Calculated properties

the aqueous cleavage of the Si-O bond of SiH2(GeH3)-OH (a cluster model of SiGe) by water, 3 further explicit waters, in pure water, associative path
functional: r2SCAN-D4/SMD//B3LYP-D4
remark: this method missed its lab check
Gibbs free energy of the reactant complex relative to the separated reactants at 25 °C: 11.1 kJ/mol
G(adduct intermediate) − G(separated reactants) at 25 °C: 77.8 kJ/mol
G_rel of the product complex (25 °C, reference: infinitely separated reactants): 10.1 kJ/mol

a-InGaZnO (In:Ga:Zn = 2:1:2), O atom (bonded to 1 In, 1 Ga and 1 Zn; to 2 In, 1 Ga and 1 Zn without the defect; 3.29 Å from the defect) at an O vacancy (charge 0; the missing O was bonded to 2 In and 1 Zn; nearest metals In at 1.9 Å, Zn at 2.3 Å, Zn at 2.6 Å, In at 2.7 Å and Zn at 3.2 Å)
functional: LAK on r2SCAN geometries
remark: such values missed their lab check; a learned potential made the glass; it may ionize in a larger cell
oxygen-17 quadrupolar coupling C_Q: 4.78 MHz